Simulation summary

AgNi2Co3 (space group P4/mmm) | PBEsol+SOC | magnetization M: 1.08 μB per atom
SnV3C2Ge2 (space group Pmm2) | DFT-HSE06 (remark: doubtful: the cell isn't fully relaxed) | magnetization M: 0.57 μB per atom
D019 MoCo3 | r²SCAN-L | magnetization M: 0.32 μB per atom
DyCoSi3 (space group I4mm), with the lattice vectors of DyIrSi3 | LDA+U | magnetization M: 0.99 μB per atom
Ba3Ti2S6 (space group I4/mmm), +0.5% (001) biaxial strain | DFT-r2SCAN | magnetization M: 0.15 μB per atom
VZnBr4 (space group C2/m), on the lattice of VCdBr4 | r²SCAN+D3(BJ) | magnetization M: 0.50 μB per atom
TiAu5 (space group Cmmm), under 15 GPa pressure | DFT-r2SCAN | magnetization M: 0.16 μB per atom
FeGa2Te4 (space group P-42m) | optB88-vdW (remark: not the ground state) | magnetization M: 0.56 μB per atom